Relaxed structures from a DFT study of interstitial F near the interface of amorphous Al2O3 on amorphous InGaZn4O7

They can include metastable forms and reference structures, such as a clean host or a free molecule. Learned potentials proposed many of the starting structures, and made any amorphous part.

A periodic cell (Al52FGa11In11O155Zn44, net moment 1 μB), relaxed in HSE06:
274
Lattice="11 0 0 0 11 0 0 0 25.5228" pbc="T T T"
Al 3.624 1.357 0.014
Zn 3.568 4.404 0.032
Zn 0.556 1.349 0.181
O 5.52 3.902 0.165
O 8.553 7.758 0.163
Al 10.69 4.593 0.326
Zn 2.227 6.992 0.371
Zn 10.51 7.906 0.414
Zn 5.087 8.64 0.362
Ga 6.651 0.504 0.498
O 7.008 9.735 0.566
In 7.569 5.828 0.656
O 3.2 8.852 0.769
Zn 8.617 2.308 1.417
O 2.991 5.619 1.417
O 6.009 7.202 1.417
O 3.945 1.87 1.677
O 10.428 1.557 1.82
O 6.869 1.37 2.102
O 7.757 3.994 2.053
O 10.861 4.482 2.11
O 0.864 7.599 2.075
In 7.737 8.455 2.102
In 5.705 3.197 2.261
Zn 4.456 6.524 2.372
Zn 1.359 5.699 2.564
O 8.673 6.6 2.555
Zn 2.349 8.908 2.608
Zn 10.708 10.896 2.8
O 9.516 9.361 2.946
Ga 3.037 0.962 3.026
O 1.665 10.692 3
Zn 0.324 2.796 3.146
O 4.851 4.873 3.306
Zn 10.462 7.678 3.501
In 8.92 4.824 3.633
O 3.774 7.909 3.61
O 6.937 9.57 3.634
O 4.393 0.014 3.808
Zn 6.299 0.639 3.84
O 2.167 2.45 3.782
O 5.532 2.536 4.356
O 1.937 5.458 4.44
Zn 5.256 8.945 4.428
In 3.417 3.859 4.635
Ga 8.618 9.99 4.595
O 10.184 3.39 4.673
O 10.242 0.147 4.782
Zn 5.728 5.714 4.834
O 0.891 8.354 4.827
O 9.937 6.295 5.03
Zn 2.584 7.309 5.064
Zn 0.957 10.289 5.245
O 7.553 5.011 5.27
O 7.644 0.408 5.355
O 6.314 7.365 5.561
Zn 4.234 0.499 5.684
In 0.36 4.823 5.729
O 8.887 8.612 5.796
Zn 9.382 1.542 5.923
Ga 8.085 6.841 5.907
O 4.628 4.624 6.086
O 2.388 0.231 6.162
In 6.424 3.213 6.187
O 5.007 9.74 6.184
In 10.717 7.901 6.564
O 1.781 3.592 6.654
O 3.21 7.714 6.841
Zn 6.573 10.799 6.887
O 5.343 1.455 7.001
Zn 1.495 1.664 6.99
O 8.158 2.451 7.154
Zn 5.29 8.128 7.228
O 0.519 6.144 7.431
O 0.726 9.47 7.387
Zn 2.789 9.602 7.398
O 10.672 1.477 7.558
O 8.684 6.856 7.727
Zn 4.673 5.119 7.972
O 6.239 4.034 8.205
Zn 2.297 6.777 8.233
O 6.664 9.626 8.413
Ga 1.959 3.824 8.514
O 5.58 6.758 8.541
Zn 4.231 1.178 8.569
Zn 9.684 2.839 8.555
Zn 10.995 10.812 8.553
O 2.523 2.085 8.804
Zn 6.975 2.36 8.827
Zn 7.295 5.591 8.861
O 3.796 10.298 8.925
Zn 10.247 5.697 8.991
O 3.096 5.112 9.088
In 8.203 8.471 9.067
O 0.399 3.973 9.446
O 8.789 4.436 9.398
O 9.443 10.052 9.574
O 5.663 1.389 9.937
O 2.35 7.663 9.885
O 8.566 1.99 10.085
Zn 5.63 10.225 10.096
O 1.097 10.901 10.158
O 10.477 7.058 10.34
O 7.511 7.053 10.399
Zn 5.486 7.265 10.41
Ga 8.531 0.286 10.745
In 2.785 9.566 10.667
In 2.096 1.632 10.856
Ga 8.425 3.635 11.147
Ga 1.124 7.174 11.134
Zn 3.477 5.058 11.236
O 4.705 8.822 11.249
Zn 10.707 9.724 11.188
O 3.624 3.138 11.333
O 7.16 10.3 11.31
Ga 5.353 2.444 11.427
O 6.61 3.847 11.421
Zn 0.389 4.347 11.421
Zn 8.938 6.941 11.724
O 3.279 0.247 11.836
O 9.599 4.881 11.93
O 4.934 6.115 11.95
O 1.171 8.775 12.022
O 9.803 0.201 12.072
O 0.698 2.547 12.11
O 1.712 5.683 12.116
O 9.365 8.632 12.625
O 8.562 2.497 12.835
Zn 6.484 5.318 12.783
Ga 10.233 1.7 12.92
Zn 4.627 7.808 13.001
Zn 7.692 9.572 13.023
O 5.402 1.614 13.087
Al 3.967 0.548 13.394
O 8.015 6.287 13.606
Zn 10.98 8.738 13.68
Zn 9.868 5.529 13.786
O 2.908 7.515 13.916
Zn 1.55 2.775 14.088
Al 1.901 5.965 14.117
O 6.26 8.332 14.077
Zn 4.521 3.044 14.219
O 3.054 1.694 14.309
O 0.556 4.482 14.35
O 4.152 10.025 14.344
Ga 7.715 2.862 14.396
O 6.343 4.083 14.408
O 3.206 4.612 14.394
O 0.247 6.936 14.375
O 10.944 1.576 14.574
O 7.205 10.592 14.639
O 1.212 9.852 14.749
F 9.221 3.926 14.94
Al 2.764 8.97 14.904
Al 7.51 7.356 14.957
Al 5.728 9.782 15.231
Al 0.321 0.169 15.557
O 7.857 1.863 15.913
O 8.864 7.966 15.91
Al 8.073 0.142 16.022
Al 10.849 3.909 15.982
O 4.38 5.693 15.96
O 9.718 10.499 15.972
Al 5.985 4.77 16.089
O 1.925 6.034 16.106
O 4.694 3.256 16.25
O 6.749 6.396 16.199
Al 0.321 6.782 16.156
O 1.585 3.268 16.294
Al 3.048 4.35 16.256
O 5.356 0.197 16.57
O 3.094 8.466 16.559
O 10.2 5.547 16.654
O 6.185 8.881 16.691
O 7.468 4.203 17.015
Al 9.707 9.03 16.969
O 0.934 0.589 17.064
O 0.329 8.294 17.069
Al 4.929 1.781 17.206
O 9.989 3.047 17.248
Al 3.396 6.547 17.357
Al 1.658 2.03 17.559
Al 8.079 2.607 17.566
Al 8.666 5.38 17.588
Al 6.408 7.447 17.754
Al 1.907 8.741 17.847
O 7.725 10.889 17.76
O 3.333 1.563 17.971
O 3.136 4.753 17.982
Al 6.051 10.204 17.972
O 6.265 2.356 18.273
O 4.981 6.557 18.351
O 7.775 6.59 18.545
O 2.384 7.256 18.623
O 9.54 9.454 18.691
O 2.217 10.091 18.874
O 8.922 1.87 19.004
O 1.176 2.95 18.979
Al 10.292 3.113 19.086
O 9.181 4.576 19.15
O 5.986 8.797 19.091
Al 8.957 0.122 19.231
O 5.101 0.137 19.327
Al 3.342 0.379 19.288
Al 2.55 4.205 19.536
Al 5.777 3.12 19.762
Al 5.177 5.959 20.02
O 3.983 3.112 20.134
O 6.449 4.728 20.054
O 1.141 5.318 20.066
Al 10.025 8.528 20.084
Al 8.166 5.652 20.157
O 0.747 8.435 20.187
O 10.702 0.259 20.302
Al 2.024 6.986 20.335
O 9.316 7.03 20.459
Al 1.197 10.17 20.464
O 3.574 5.59 20.621
Al 5.055 8.652 20.58
O 7.787 10.844 20.569
O 2.475 0.436 20.831
Al 6.128 0.349 20.852
O 10.548 3.044 20.937
O 3.327 8.344 20.979
O 5.937 2.07 21.173
O 5.851 7.152 21.172
Al 0.573 4.384 21.419
Al 10.758 1.452 21.675
O 9.535 9.205 21.662
O 5.322 9.999 21.66
Al 4.29 2.629 21.868
O 2.191 3.787 22.028
O 8.378 5.567 22.024
O 1.847 6.649 22.135
Al 9.033 7.313 22.189
Al 8.429 10.51 22.239
O 0.969 10.086 22.397
O 9.252 1.152 22.542
Al 3.291 5.344 22.5
Al 2.362 0.337 22.617
Al 2.99 8.075 22.747
O 3.981 1.156 22.799
O 4.721 4.089 22.822
O 1.079 1.641 22.934
O 6.858 0.325 23.01
O 10.788 4.826 22.958
O 7.633 7.948 22.996
Al 5.983 7.216 23.07
O 4.222 6.829 23.154
Al 8.958 4.601 23.338
O 10.443 7.499 23.27
O 7.56 3.394 23.399
Al 10.625 9.314 23.379
Al 5.086 10.569 23.386
O 3.281 9.845 23.483
Al 7.906 1.675 23.553
Al 0.83 6.365 23.648
Al 1.649 3.285 23.761
O 8.975 9.951 23.903
Al 6.047 4.228 24.004
O 2.282 5.101 24.076
O 5.763 8.867 24.085
O 6.546 5.887 24.207
O 1.947 7.873 24.212
Al 7.699 8.896 24.544
O 3.02 2.753 24.75
Al 2.124 9.574 24.991
O 5.055 0.413 25.084
O 0.399 3.176 25.091
O 9.077 4.751 25.119
O 0.304 9.534 25.09
O 8.016 1.489 25.274
O 2.176 0.334 25.447
O 0.346 6.157 25.411

A periodic cell (Al104FGa22In22O310Zn88, charge -1), relaxed in HSE06:
547
Lattice="11 11 0 -11 11 0 0 0 25.5228" pbc="T T T"
Zn 3.573 4.396 0.032
Al 3.628 12.349 0.024
Al -7.373 12.353 0.021
Zn 3.573 15.393 0.038
Zn 0.563 1.344 0.185
O -2.429 7.763 0.171
Zn 0.562 12.339 0.182
O -5.481 14.882 0.162
O 5.52 14.878 0.167
O -2.432 18.764 0.166
Al -0.3 4.589 0.326
Al -0.303 15.588 0.324
Zn 2.244 6.982 0.363
Zn -0.474 7.905 0.423
Zn -5.903 8.634 0.364
Zn 5.095 8.639 0.361
Zn 2.243 17.983 0.363
Zn -0.476 18.908 0.413
Ga -4.346 11.501 0.497
Ga 6.657 11.504 0.493
O -3.981 9.735 0.564
O 7.015 9.735 0.563
In -3.414 5.828 0.664
In -3.419 16.829 0.657
O -7.79 8.848 0.766
O 3.208 8.846 0.768
O 3 5.614 1.417
O -4.983 7.201 1.42
O 6.011 7.204 1.413
Zn -2.377 13.295 1.421
Zn 8.625 13.3 1.421
O 2.998 16.616 1.418
O -7.045 12.862 1.683
O 3.96 12.856 1.685
O -0.563 1.552 1.823
O -0.564 12.55 1.82
O -3.237 14.98 2.049
O -3.23 3.989 2.055
O -0.126 4.478 2.108
O 0.871 7.598 2.085
In -3.251 8.455 2.102
In 7.745 8.453 2.1
O -4.128 12.36 2.104
O 6.879 12.362 2.099
O -0.129 15.479 2.106
O 0.871 18.602 2.079
In -5.287 14.191 2.261
In 5.715 14.191 2.266
Zn 4.464 6.521 2.374
Zn 4.464 17.518 2.376
O -2.348 17.583 2.538
Zn 1.368 5.699 2.565
O -2.328 6.593 2.552
Zn -8.635 8.91 2.605
Zn 2.361 8.905 2.606
Zn 1.363 16.702 2.561
Zn -0.276 10.893 2.802
Zn 10.725 10.89 2.803
O -1.468 9.36 2.939
O -1.473 20.356 2.943
O -9.322 10.689 2.998
O 1.678 10.685 3.014
Ga -7.952 11.958 3.038
Ga 3.05 11.957 3.036
Zn 0.333 2.792 3.148
Zn 0.327 13.795 3.145
O 4.857 4.867 3.303
O 4.849 15.862 3.304
Zn -0.525 7.682 3.52
Zn -0.521 18.685 3.511
In -2.068 4.824 3.637
O -7.213 7.911 3.609
O 3.784 7.909 3.611
O -4.051 9.576 3.626
O 6.947 9.574 3.627
In -2.085 15.82 3.63
O 2.175 2.447 3.785
O -6.605 11.016 3.834
O 4.4 11.011 3.826
Zn 6.31 11.64 3.847
O 2.173 13.45 3.772
Zn -4.703 11.641 3.854
O 5.572 13.526 4.347
O 1.95 5.456 4.439
Zn -5.715 8.925 4.438
Zn 5.274 8.937 4.43
O -5.449 13.54 4.357
O 1.936 16.471 4.44
In 3.425 3.851 4.641
Ga -2.373 9.998 4.585
Ga 8.626 9.993 4.59
In 3.398 14.865 4.647
O -0.803 3.388 4.675
O -0.819 14.389 4.664
Zn -5.266 5.702 4.83
O 0.898 8.356 4.848
O -0.742 11.147 4.783
O 10.251 11.151 4.776
Zn -5.264 16.699 4.834
O 0.891 19.365 4.841
O -1.047 6.289 5.022
O -1.069 17.299 5.002
Zn 2.59 7.309 5.064
Zn 2.587 18.329 5.063
Zn 0.972 10.289 5.244
O -3.433 5.017 5.27
Zn -10.049 10.296 5.277
O -3.439 16.005 5.278
O -3.339 11.413 5.355
O 7.659 11.404 5.36
O 6.318 7.357 5.547
O -4.688 7.355 5.559
In 0.375 4.822 5.731
Zn -6.763 11.453 5.724
Zn 4.25 11.471 5.708
In 0.352 15.823 5.718
O -2.101 8.606 5.761
O -2.111 19.613 5.784
Ga -2.913 6.849 5.905
Zn -1.609 12.528 5.939
Zn 9.399 12.542 5.924
Ga -2.911 17.843 5.899
O -6.368 15.621 6.088
O 4.641 15.608 6.073
O -5.918 9.736 6.184
O 5.059 9.731 6.19
O -8.61 11.218 6.197
O 2.4 11.214 6.181
In -4.569 14.201 6.196
In 6.434 14.211 6.175
In -0.29 7.909 6.584
O 1.762 14.553 6.615
In -0.29 18.907 6.571
O 1.795 3.588 6.662
O 3.224 7.721 6.836
O 3.204 18.767 6.831
Zn -4.392 10.806 6.908
Zn 6.606 10.793 6.906
Zn 1.512 1.66 7.029
O -5.652 12.45 7.016
O 5.359 12.45 7.006
Zn 1.492 12.643 7.003
O 8.172 13.455 7.14
Zn -5.723 8.132 7.243
Zn 5.296 8.117 7.222
O -2.832 13.443 7.163
O 0.537 6.15 7.42
O 0.724 9.469 7.421
Zn 2.772 9.587 7.428
O 0.497 17.143 7.402
O 0.676 20.501 7.398
Zn -8.275 9.599 7.473
O -0.321 1.484 7.569
O -0.324 12.45 7.579
O -2.295 6.895 7.721
O -2.315 17.872 7.721
Zn 4.671 5.101 7.978
Zn 4.674 16.095 7.981
Zn 2.312 6.771 8.223
O -4.76 15.028 8.204
O 6.255 15.04 8.186
Zn 2.305 17.771 8.202
O -4.297 9.648 8.443
O 6.719 9.644 8.448
Zn -1.305 2.86 8.548
Ga 1.968 3.823 8.526
O 5.581 6.748 8.531
O -5.416 6.757 8.546
Ga 1.944 14.829 8.482
Zn 0.018 10.808 8.607
Zn -6.759 12.181 8.598
Zn 4.232 12.185 8.565
Zn -1.305 13.836 8.565
Zn -0.017 21.834 8.604
Zn -3.708 5.612 8.849
O -8.468 13.091 8.84
O 2.534 13.104 8.838
Zn -4.018 13.362 8.84
Zn 6.992 13.367 8.802
O -7.194 10.3 8.938
O 3.817 10.304 8.915
O 3.055 16.138 8.941
Zn -3.709 16.607 8.853
Zn -0.751 5.713 8.972
Zn -0.775 16.697 8.965
O 3.099 5.12 9.097
In -2.778 8.478 9.12
In 8.275 8.487 9.096
O 0.396 3.996 9.429
O -2.212 4.461 9.356
O 0.366 14.967 9.399
O -2.236 15.44 9.382
O -1.532 10.063 9.624
O 9.446 10.105 9.648
O 2.364 7.712 9.849
O 2.266 18.761 9.803
O 5.671 12.421 9.928
O -5.316 12.378 9.956
Zn -5.354 10.199 10.113
Zn 5.674 10.243 10.101
O -2.427 12.995 10.097
O 8.555 13.035 10.082
O -9.884 10.942 10.19
O 1.141 10.923 10.217
O -0.514 7.101 10.293
O -0.573 18.083 10.292
O -3.491 7.045 10.422
Zn -5.549 7.184 10.435
Zn 5.491 7.261 10.395
O -3.492 18.086 10.404
In -8.199 9.582 10.695
In 2.828 9.59 10.674
Ga -2.467 11.297 10.774
Ga 8.541 11.351 10.801
In -8.899 12.656 10.927
In 2.144 12.656 10.899
Ga -2.57 3.668 11.123
Ga 1.133 7.208 11.085
Ga -2.591 14.651 11.141
Ga 1.085 18.227 11.069
O -6.291 8.786 11.247
O 4.743 8.833 11.234
Zn 3.484 5.048 11.273
Zn -0.271 9.765 11.251
O -3.826 10.289 11.338
O -7.348 14.137 11.345
Zn -0.26 20.893 11.309
Zn 0.402 4.383 11.403
O 7.133 10.425 11.391
Ga -5.63 13.428 11.448
Ga 5.392 13.489 11.391
O 3.672 14.142 11.444
O -4.402 14.857 11.417
O 6.619 14.883 11.406
Zn 0.356 15.369 11.371
Zn -2.022 6.928 11.715
Zn -2.056 17.979 11.73
O 3.476 11.304 11.774
O -1.405 4.927 11.86
O -7.675 11.256 11.858
O -1.428 15.907 11.899
O 4.934 6.138 11.958
O 1.206 8.783 12.023
Zn 3.452 15.976 11.985
O 1.171 19.797 12.019
O 0.71 2.626 12.134
O 1.725 5.731 12.082
O -6.021 6.12 12.056
O -1.203 11.227 12.113
O 9.799 11.377 12.12
O 0.704 13.581 12.087
O 1.606 16.742 12.101
O -1.604 8.609 12.631
O -1.607 19.695 12.614
Zn -4.475 5.294 12.848
O -2.452 13.525 12.841
Zn -4.521 16.324 12.788
O -2.488 2.621 12.915
Ga -0.766 12.753 12.926
Zn -6.335 7.835 13.04
Zn 4.714 7.86 12.988
Zn -3.268 9.559 13.042
Zn 7.725 9.592 13.034
Ga -0.789 1.889 13.062
O -5.572 12.629 13.122
O 5.603 12.665 13.161
Al -6.996 11.524 13.436
Al 4.072 11.558 13.381
O -2.993 17.327 13.588
O -2.964 6.25 13.659
Zn 0.016 8.628 13.683
Zn 0.013 19.731 13.692
Zn -1.285 5.336 13.814
Zn -1.189 16.507 13.781
O 2.987 7.585 13.891
O 2.916 18.473 13.898
Zn 1.561 2.765 14.143
Al 2.053 6.071 14.061
O -4.68 8.299 14.121
O 6.306 8.37 14.102
Ga 7.168 13.399 14.139
Zn 1.588 13.854 14.081
O 3.001 15.526 14.135
Al 1.816 16.962 14.108
O 2.842 4.435 14.24
O 3.091 12.674 14.214
Zn -6.587 14.085 14.181
Zn 4.4 14.146 14.207
O 0.275 6.745 14.256
O -6.796 9.956 14.338
O 4.21 10.047 14.322
O 0.407 15.483 14.343
O -0.288 3.89 14.416
O -7.918 12.613 14.383
Ga -3.372 13.865 14.38
O 6.274 15.048 14.398
O -4.716 15.124 14.399
O 0.208 17.944 14.382
O 0.126 1.338 14.482
O 7.213 10.659 14.629
O -0.027 12.592 14.557
O 1.211 9.822 14.724
O -3.763 10.569 14.655
O -9.731 9.73 14.835
Al -8.178 8.889 14.933
Al 2.804 9.021 14.905
Al -3.418 7.349 14.996
F -1.906 14.949 14.973
Al -3.464 18.362 14.976
Al -5.233 9.753 15.256
Al 5.759 9.8 15.258
Al 0.343 11.175 15.518
Al -10.597 11.077 15.588
O -1.979 7.936 15.846
O 7.835 12.885 15.803
O -3.189 12.865 15.901
O -2.105 18.974 15.907
O 4.366 5.71 16.046
O 1.855 5.998 16.001
O -1.256 10.512 15.979
O 9.755 10.481 15.995
Al -2.899 11.158 16.023
Al 8.143 11.172 16.003
Al -0.195 14.902 15.962
O 1.911 17.013 16.041
Al -0.169 3.855 16.137
Al 3.015 4.436 16.149
Al 0.245 6.739 16.066
Al -5.078 15.817 16.103
Al 5.97 15.787 16.086
O 4.441 16.705 16.072
O 4.629 14.235 16.198
O -6.35 14.258 16.198
O 1.589 14.308 16.242
Al 3.054 15.462 16.168
O -4.194 17.405 16.234
Al 0.308 17.758 16.158
O 1.547 3.293 16.297
O -4.073 6.368 16.287
O 3.142 8.523 16.54
O -0.877 5.495 16.619
O -7.829 8.424 16.593
O -5.644 11.17 16.571
O 5.345 11.197 16.561
O -4.745 8.863 16.718
O 6.238 8.899 16.708
O -0.824 16.538 16.669
O -3.576 4.16 17.017
O 0.368 8.241 17.026
Al -1.223 9.032 16.953
O 0.98 11.605 17.01
O -3.591 15.202 17.045
Al -1.265 20.014 16.986
O -10.057 11.581 17.101
Al -6.095 12.786 17.145
O 0.346 19.257 17.106
O -1.102 2.94 17.243
Al 4.883 12.789 17.172
O -1.033 14.015 17.224
Al 3.527 6.473 17.443
Al 3.53 17.521 17.417
Al 1.671 2.034 17.549
Al -2.454 5.418 17.54
Al 1.668 13.068 17.504
Al 8.021 13.562 17.53
Al -2.954 13.606 17.558
Al -2.378 16.385 17.57
O 7.741 10.957 17.738
Al -4.565 7.469 17.835
Al 6.444 7.464 17.792
Al 1.944 8.702 17.806
O -3.254 10.901 17.758
Al 1.946 19.689 17.849
O 3.103 4.733 17.957
Al -4.926 10.22 17.982
Al 6.072 10.232 17.973
O -7.665 12.56 17.966
O 3.317 12.56 17.967
O 3.133 15.747 17.961
O -4.77 13.334 18.25
O 6.217 13.337 18.247
O -5.973 6.604 18.48
O 5.039 6.584 18.461
O -3.212 6.614 18.619
O 2.436 7.24 18.609
O -3.201 17.598 18.579
O 2.422 18.216 18.633
O -1.439 9.434 18.676
O -1.483 20.448 18.699
O 2.198 10.065 18.849
O -8.761 10.057 18.866
O 1.164 13.956 18.94
O 1.132 2.957 18.953
O -2.094 12.871 19.003
Al -0.768 3.096 19.092
O -1.822 4.584 19.099
O -4.96 8.831 19.124
O 6.043 8.828 19.106
O 8.847 12.886 19.052
Al -0.716 14.106 19.06
O -1.819 15.564 19.13
Al -2.032 11.119 19.225
Al 8.955 11.133 19.239
O -5.9 11.128 19.329
O 5.083 11.123 19.319
Al -7.654 11.363 19.268
Al 3.322 11.358 19.257
Al 2.536 4.193 19.512
Al 2.546 15.197 19.498
Al -5.235 14.106 19.74
Al 5.768 14.108 19.745
O -4.532 4.699 20.076
O 1.157 5.317 20.065
Al -5.792 5.938 20.099
Al 5.212 5.941 20.092
Al -0.962 8.498 20.074
O -7.029 14.112 20.127
O 3.974 14.115 20.125
O -4.534 15.699 20.078
O 1.161 16.304 20.075
Al -0.969 19.512 20.08
Al -2.795 5.629 20.163
O 0.76 8.413 20.18
Al -2.805 16.633 20.159
O 0.756 19.425 20.179
Al 2.048 6.979 20.326
O -0.303 11.247 20.288
O 10.697 11.263 20.287
Al 2.047 17.969 20.341
Al -9.802 10.163 20.442
Al 1.194 10.152 20.44
O -1.619 6.986 20.483
O -1.644 18.003 20.475
O 3.589 5.584 20.637
Al -5.928 8.641 20.587
Al 5.078 8.646 20.574
O -3.207 10.843 20.563
O 7.777 10.834 20.568
O 3.589 16.582 20.654
Al -4.872 11.341 20.843
Al 6.115 11.343 20.835
O -8.53 11.434 20.81
O 2.468 11.419 20.809
O -0.463 3.049 20.939
O -0.438 14.032 20.921
O -7.656 8.332 20.987
O 3.348 8.335 20.974
O -5.127 7.156 21.216
O 5.877 7.159 21.205
O -5.071 13.061 21.159
O 5.923 13.059 21.16
Al 0.576 4.384 21.413
Al 0.589 15.364 21.417
O -1.473 9.187 21.646
Al -0.242 1.45 21.667
O -5.672 9.995 21.664
O 5.325 9.995 21.66
Al -0.238 12.441 21.662
O -1.467 20.196 21.655
Al -6.71 13.625 21.858
Al 4.277 13.63 21.858
O 2.189 3.781 22.032
O -2.622 5.558 22.031
O 2.202 14.766 22.046
O -2.619 16.559 22.03
O 1.856 6.647 22.134
O 1.854 17.643 22.143
Al -1.955 7.304 22.195
Al -2.564 10.505 22.228
Al 8.426 10.504 22.233
Al -1.959 18.304 22.194
O -10.031 10.084 22.38
O 0.968 10.074 22.381
Al 3.293 5.338 22.503
O -1.742 12.147 22.534
O 9.253 12.146 22.533
Al 3.296 16.335 22.513
Al -8.637 11.33 22.597
Al 2.363 11.325 22.595
Al 3 8.068 22.742
Al -7.999 8.066 22.752
O -7.022 12.152 22.789
O 3.974 12.152 22.787
O -6.274 15.08 22.822
O 4.728 15.079 22.829
O 1.081 1.634 22.926
O 1.08 12.625 22.93
O -0.205 4.826 22.957
O -3.349 7.928 23.022
O 7.648 7.935 23.016
O -4.134 11.32 23.011
O 6.862 11.32 23.019
O -0.203 15.815 22.954
Al -5.008 7.213 23.095
Al 5.991 7.217 23.089
O -6.772 6.821 23.178
O 4.228 6.822 23.163
Al -2.034 4.593 23.342
O -0.547 7.498 23.276
Al -2.033 15.59 23.338
O -0.548 18.497 23.272
Al -0.365 9.309 23.376
Al -5.91 10.568 23.384
Al 5.089 10.571 23.382
O -3.433 14.385 23.401
O 7.568 14.386 23.405
Al -0.369 20.313 23.37
O -7.719 9.843 23.481
O 3.281 9.843 23.479
Al 0.838 6.362 23.647
Al -3.085 12.666 23.553
Al 7.913 12.667 23.553
Al 0.835 17.359 23.648
Al 1.652 3.277 23.758
Al 1.653 14.27 23.766
O -2.013 9.951 23.892
O 8.983 9.953 23.897
Al -4.948 15.218 24.005
Al 6.053 15.216 24.011
O 2.287 5.095 24.079
O -5.23 8.867 24.088
O 5.767 8.867 24.085
O 2.285 16.093 24.086
O -4.451 5.875 24.227
O 1.956 7.871 24.211
O -4.453 16.878 24.219
O 1.951 18.872 24.214
Al -3.284 8.897 24.549
Al 7.712 8.899 24.548
O -7.982 13.744 24.753
O 3.017 13.741 24.762
Al -8.869 9.574 24.99
Al 2.132 9.571 24.99
O 0.4 3.169 25.086
O -1.912 4.75 25.121
O 0.313 9.533 25.087
O -5.941 11.412 25.081
O 5.058 11.41 25.081
O 0.396 14.165 25.088
O -1.915 15.748 25.117
O 0.311 20.536 25.082
O -2.974 12.481 25.275
O 8.03 12.483 25.274
O 0.358 6.155 25.413
O 0.353 17.154 25.412
O -8.818 11.329 25.46
O 2.182 11.324 25.468
